r²SCAN predicts that tetragonal Mn3Al4Si2 (I4/mmm, tetragonal) has a formation energy of -0.27 eV per atom.
PBE gives hexagonal DyPt3B2 (P6/mmm, hexagonal) a formation energy of -0.56 eV per atom.
r²SCAN gives trigonal Rb2NaIrBr6 (P-3m1, trigonal) a formation energy of -1.33 eV per atom.
r²SCAN predicts that Ac6CoInGa (Immm) has a formation energy of -0.25 eV per atom.